Formula	Method	Remark	Upper limit of log10 k∞ (k∞ in s⁻¹) at 200 °C	Upper limit of log10 k∞ (k∞ in s⁻¹) at 300 °C	Upper limit of log10 k∞ (k∞ in s⁻¹) at 400 °C
gas-phase reaction Sc(NHMe)3 → Sc(NHMe)2 + NHMe	a collision-limit estimate on ωB97M(2)//PBE0-D3(BJ)	not checked against measurements	-23.6	-16.2	-11.0
the gas-phase reaction LaCp2(nPr) → LaCp2 + nPr	a collision-limit estimate on r2SCAN-D4//PBE0-D3(BJ)	not checked against measurements	-7.1	-2.5	0.7